Simulation summary

rMS-RPBEl predicts that intermetallic V4Mo3(0001) (R-3m) (12.4 Å thick film) has a WF of 3.72 eV. r2SCAN predicts that a neutral Ni vacancy (site 2 of 3) in PdNi3N (C2/m) (30-atom cell, from the pure elements) has an E_form of 0.62 eV. r2SCAN predicts that intermetallic FeCo3Ni3 (R3m) has a mean atomic volume of 10.8 Å^3/atom. r2SCAN+D3(BJ) predicts that neutral bismuth on the tellurium site (Bi_Te) (next to 3 Bi) in BiInTe3 (bismuth indium telluride) (P-1) (30-atom cell, μi = μi(pure element)) (remark: doubtful) has an E_form of 1.05 eV. SG4 predicts that neutral interstitial carbon (C_i) in intermetallic Pd5Au (C2/m) (Au-rich case, periodic cell with 36 atoms) (remark: doubtful: it includes the strain energy of another functional's geometry) has an E_form of 0.49 eV. HISS gives V substituting for Mo in 2H-MoSe2 (P63/mmc) (25% V) a computed gap between the highest occupied and lowest unoccupied levels of 0.000 eV, a net spin magnetisation per cell of 1 Bohr magnetons and a largest single-site spin moment (m_max) of 1.257 Bohr magnetons. r2SCAN gives intermetallic Zr2TiRh3 (Immm) a lattice parameter a of 3.179 Å, a b-axis length of 4.341 Å and a unit cell dimension c of 14.77 Å. HISS predicts that In4Ga2N5As (P1) has a density of states N(E) averaged over approximately EF ± 0.4 eV of 0.051 states/eV per atom. PBEsol gives intermetallic HfMn2(10-10) (P63/mmc) (4.2 Å thick film) a net magnetic moment μ of 1.19 μ_B/atom. r2SCAN gives Pb2STe(11-20) (R3m) (6.4 Å thick film) a surface energy γ of 0.30 J m-2. PBEsol gives the (10-10) surface of Y6PdBi2 (P-62m) (21.7 Å film) a density of states N(E) averaged over approximately EF ± 0.2 eV of 1.420 states/eV per atom. rMS-RPBEl predicts that intermetallic Y2PtIn(110) (P4/mmm) (10.0 Å thick film) (remark: doubtful: it includes the strain energy of another functional's geometry) has a surface energy γ of 0.90 J m-2. PBEsol gives B substituting for C (next to 6 Zr) in ZrTaCSn (P-3m1) (1 in 8) (remark: doubtful) a ΔE_sub of 0.88 eV. r2SCAN+rVV10 gives MgNiSn2 (Cmmm) a density of states N(E) averaged over approximately EF ± 0.2 eV of 0.309 states/eV per atom and an average electron speed at the Fermi level of 7.513 10⁵ m/s. PBEsol gives CaMgTi2O6 (calcium magnesium titanium oxide) (Pmn21) an E_form of -3.13 eV per atom. r2SCAN predicts that the (110) surface of MoGaO4 (I41md) (9.2 Å film) has a net magnetic moment μ of 0.17 μ_B/atom.